At the SG4 level, Zn2SSe (space group I-42d) (remark: doubtful: it includes the strain energy of another functional's geometry) shows an E_form of -0.68 eV atom⁻¹.
At the r²SCAN level, Y4SbAs3 (space group Pm-3m, #221) shows an E_form of -1.69 eV atom⁻¹.
At the SevenNet-l3i5 (machine-learned potential) level, Ba3Lu4O9 (space group R32) shows an E_form of -3.27 eV atom⁻¹.
According to r2SCAN+D3(BJ), MgCdTeS (space group Cm) (remark: doubtful: it includes the strain energy of another functional's geometry) has an E_form of -1.02 eV atom⁻¹.
According to PBEsol, potassium gallium germanide (KGaGe) (space group P63/mmc, #194) has an E_form of -0.20 eV atom⁻¹.
At the LAK level, scandium aluminum nitride (ScAlN2) (space group R3m, #160) (remark: doubtful: it includes the strain energy of another functional's geometry) shows an E_form of -1.57 eV atom⁻¹.
According to AM05, IrPt5 (space group C2/m) (remark: doubtful: it includes the strain energy of another functional's geometry) has an E_form of 0.04 eV atom⁻¹.
At the PET-OMAD-S (machine-learned potential) level, magnesium zinc sulfide (MgZn5S6) (space group P3m1, #156) shows an E_form of -0.92 eV atom⁻¹.
According to MACE-MPA-0 (machine-learned potential), barium palladium phosphide (BaPd2P4) (space group I4/mmm, #139) has an E_form of -0.69 eV atom⁻¹.
At the HSE06 level, MnAu2Ga intermetallic (space group Fm-3m, #225) shows an E_form of -0.29 eV atom⁻¹.
At the HSE06 level, YHfZr intermetallic (space group P3m1, #156) shows an E_form of 0.20 eV atom⁻¹.
According to MACE-MPA-0 (machine-learned potential), yttrium nickel platinum carbide (Y2NiPtC) (space group P4/mmm, #123) has an E_form of -0.71 eV atom⁻¹.
At the HSE06 level, barium palladium oxide (BaPdO3) (space group P63/mmc, #194) (remark: doubtful: it includes the strain energy of another functional's geometry) shows an E_form of -1.48 eV atom⁻¹.
According to TM, hafnium zirconium titanium nitride (HfZrTi2N4) (space group Cmmm, #65) has an E_form of -1.81 eV atom⁻¹.
At the r²SCAN level, Zr2TiSn (space group P4/mmm) shows an E_form of -0.35 eV atom⁻¹.
At the LDA level, T2-MgAl2C2 (remark: doubtful: it includes the strain energy of another functional's geometry) shows an E_form of -0.11 eV atom⁻¹.